Compound; Symmetry; System; Method; Remark; Result
orthorhombic SnSi4C5; No. 44; -; HSE06@PBE; -; "computed largest energy gap near the Fermi level 1.726 eV; computed energy gap between occupied and unoccupied states 1.726 eV"
rhombohedral TiSn2Se6 (titanium tin selenide); No. 148; two-dimensional structure, 1 monolayer; PBE+D3(BJ); -; "average nearest-neighbor distance 2.623 Å; thickness between the outermost atoms 3.152 Å; lattice parameter along the a axis 6.498 Å"
trigonal InGaSe2 (indium gallium selenide); No. 164; two-dimensional structure, 2 monolayers; LDA; -; electron affinity χ 4.77 eV
silver oxide; -; (111)-oriented film, with a thickness of about 11 Å; PBEsol; -; "lattice parameter along the a axis 6.652 Å; average nearest-neighbor distance 2.045 Å; thickness between the outermost atoms 9.570 Å"
rhombohedral La4HfZr3O14 (lanthanum hafnium zirconium oxide); No. 166; -; PBE; -; "hole effective mass (harmonic mean over directions) 0.908 m_e; Voigt–Reuss–Hill shear modulus 84.14 GPa; E_VRH 214.3 GPa; highest Gamma-point phonon wavenumber of the calculated cell 721.2 cm⁻¹; enthalpy of mixing ΔH_mix from the Fd-3m end members La2Zr2O7 and La2Hf2O7 0.084 meV per atom; ν_VRH 0.274"
monoclinic indium monotelluride(010) slab; No. 12; 8.9 Å thick film; PBEsol; -; E_vac − E_VBM 5.00 eV
perovskite CaZrS3; Pnma; -; PBE; doubtful; me* 0.45 m_e
wurtzite cadmium selenide(11-20) slab; -; 8.6 Å thick film; PBEsol; -; specific surface energy 0.30 J m⁻²
Ba2SrZr2SnO9; P3m1; -; MACE-MPA-0 (machine-learned potential); -; atomic volume 14.9 Å³/atom
monoclinic Cd5Se4Te; No. 8; Ag-on-Cd substitution (Ag_Cd) (next to 4 Se), 1 out of 15; PET-OMat-S (machine-learned potential); -; substitutional energy 1.30 eV
trigonal SiGe; No. 156; -; r2SCAN+SOC; doubtful: it includes the strain energy of another functional's geometry; formation energy 0.02 eV atom⁻¹
Zr3Se2S4; -; two-dimensional structure; r2SCAN; -; "lattice parameter along the a axis 6.461 Å; unit-cell parameter b 11.19 Å; average nearest-neighbor distance 2.596 Å; thickness between the outermost atoms 3.211 Å; Zr–neighbour distance averaged over the 6 closest atoms 2.612 Å"
monoclinic Ir-Al compound IrAl3(010) slab; No. 12; 4.4 Å thick film; PBEsol; -; specific surface energy 1.82 J m⁻²
cubic Pb3SiGe4; No. 215; -; PBE; -; formation energy 0.24 eV atom⁻¹
TaNbRu2; P2/m; (100) surface, 4.5 Å film; PBEsol; -; electronic density of states near the Fermi level (within about 0.2 eV) 0.828 states/eV per atom
orthorhombic TiIrO4 (titanium iridium oxide); No. 65; -; LDA (VWN); -; electronic density of states near the Fermi level (within about 0.4 eV) 0.369 states/eV per atom